* Ag$_2$CdSnTe$_2$Se$_2$ [P1]: r2SCAN meta-GGA r2SCAN electronic dielectric constant 10.12
* Ca$_7$CuNb$_8$F$_{48}$ [P$\bar{1}$]: r2SCAN meta-GGA formation energy from the elements -3.52 eV/atom
* NiAs$_2$O$_6$ [P$\bar{3}$1m], neutral vacant oxygen site (Va$_{\mathrm{O}}$): r2SCAN meta-GGA change in total cell magnetization due to one vacancy 0.00 Bohr magnetons
* RhSn$_2$ [Cmce]: r2SCAN+rVV10 formation energy from the elements -0.44 eV/atom
* Mg$_3$V$_4$(PO$_4$)$_6$ [P$\bar{1}$], neutral vacant vanadium site (Va$_{\mathrm{V}}$), V-rich: r2SCAN+U E$_{form}$ 7.39 eV
* inverse perovskite Ba$_3$PbO(211) surface [Pm$\bar{3}$m]: r2SCAN meta-GGA E$_{vac}$ − E$_F$ 2.02 eV
* ZnIn$_2$SnO$_6$ [Ibca]: r2SCAN meta-GGA r2SCAN electronic dielectric constant 4.21
* Sc$_4$AgIn$_3$ [Im$\bar{3}$m]: r2SCAN meta-GGA bulk modulus B 77 GPa
* CaV$_2$O$_6$(311) surface [Pbcn]: r2SCAN meta-GGA surface energy per unit area 0.71 J m⁻²
* Lu7Ni2Te2 [Imm2]: GGA-PBEsol ρ 10.27 g/cc, formation energy with respect to competing phases -9 meV/atom, density of states at the Fermi level 0.78 per eV per atom
* Ca$_3$Sc(BO$_3$)$_3$ [R$\bar{3}$]: r2SCAN meta-GGA G-modulus 23 GPa, Young's modulus (Y) 60 GPa
* Ti$_2$AlC MAX phase(20$\bar{2}$1) surface [P6$_3$/mmc]: r2SCAN meta-GGA surface energy per unit area 2.19 J m⁻²
* Sr$_7$Mg$_{16}$RhP$_{16}$ [Cm]: GGA-PBEsol G-modulus 35 GPa, Young's modulus (Y) 86 GPa
* SrCu$_{11}$ [I4$_1$/amd]: RPBE (remark: relaxed again to a volume 8% larger than its try's) C adsorption energy (RPBE) 3.13 eV
* ThRh$_3$B [Pm$\bar{3}$m]: r2SCAN meta-GGA formation energy from the elements -0.93 eV/atom
* Sn$_{11}$RuO$_{24}$ [Pmmm]: HSEsol computed band gap E$_g$ 2.45 eV
* intermetallic MgSnBi2 [I-42d]: HSE06 hybrid DFT computed band gap E$_g$ 0.00 eV
* Fe2Co3Si [P-3m1]: r2SCAN meta-GGA G-modulus 122 GPa, Young's modulus (Y) 306 GPa
* TeBrCl [P2$_1$/c]: r2SCAN+rVV10 bulk modulus B 12 GPa
* YBi23Ge2O40 [P1]: r2SCANh atomic volume 15.9 A^3/atom
* Ca$_6$TiO$_8$ [Fm$\bar{3}$m]: r2SCAN+U atomic volume 13.9 A^3/atom
* Pd$_{14}$AgSb [I4/mmm]: r2SCAN meta-GGA atomic volume 15.3 A^3/atom
* Mg$_{17}$AuAl$_{11}$ [Cm]: RPBE N adsorption energy (RPBE) -0.56 eV
* Ir2Si3 [P63/mmc]: r2SCAN meta-GGA atomic volume 15.2 A^3/atom